First-principles data

* GaAl2As2P in P3m1, neutral P-on-Ga antisite, 24-atom cell, from the pure elements: WC (remark: doubtful: it includes the strain energy of another functional's geometry) energy of formation 2.22 eV
* cobalt nickel silicide CoNi3Si8 in Pm-3m, No. 221, neutral Si antisite on the Ni site, 24-atom supercell, elemental reference states: PW91 (remark: doubtful: it includes the strain energy of another functional's geometry) energy of formation 3.21 eV
* MoSeS in P-3m1, No. 164, neutral S antisite on the Mo site (next to 6 Se), 36-atom supercell, elemental reference states: MACE-MPA-0+D3(BJ) (machine-learned potential) energy of formation 4.10 eV
* indium gallium arsenide In4Ga3As7 in Cm, No. 8, neutral In-site vacancy (site 3 of 4), 42-atom supercell, elemental reference states: DFT (LDA) (remark: doubtful: it includes the strain energy of another functional's geometry) energy of formation 3.14 eV
* gallium aluminum oxide Ga3AlO6 in R3, No. 146, neutral Ga-site vacancy (site 2 of 3), 40-atom supercell, elemental reference states: MACE-MPA-0+D3(BJ) (machine-learned potential) energy of formation 9.47 eV
* niobium molybdenum silicide Nb2MoSi6 in C222, No. 21, neutral Mo-site vacancy, 36-atom supercell, elemental reference states: optB88-vdW (remark: doubtful: it includes the strain energy of another functional's geometry) energy of formation 3.01 eV
* Y2Hf2O7 in C2/m, neutral O vacancy (4-fold site), 33-atom cell, from the pure elements: MACE-MPA-0+D3(BJ) (machine-learned potential) energy of formation 6.62 eV
* gallium sulfide GaS, neutral S antisite on the Ga site in a sheet, S-rich environment, 36 atoms per supercell: DFT (LDA) (remark: doubtful: it includes the strain energy of another functional's geometry) energy of formation 1.41 eV
* SiGe in Cm, No. 8, neutral Ge-site vacancy (site 2 of 5), Si-rich environment, 30 atoms per supercell: DFT (PBEsol) (remark: doubtful) energy of formation 2.24 eV
* titanium tantalum niobium carbide TiTaNb2C4 in P4mm, No. 99, neutral Ti-site vacancy, 32-atom supercell, elemental reference states: PET-OMAD-S (machine-learned potential) energy of formation 6.25 eV
* scandium tantalum oxide ScTaO4 in Cmmm, No. 65, neutral O-site vacancy (next to 1 Sc and 2 Ta), -1.6% biaxial strain in the (001) plane ({001} in the parent tetragonal cell), 24-atom supercell, referenced to the pure elements: SevenNet-0 (machine-learned potential) energy of formation 5.48 eV
* GeSi2O6 in C2, No. 5, neutral O-site vacancy (site 3 of 3), 36-atom supercell, elemental reference states: MACE-MPA-0 (machine-learned potential) energy of formation 5.94 eV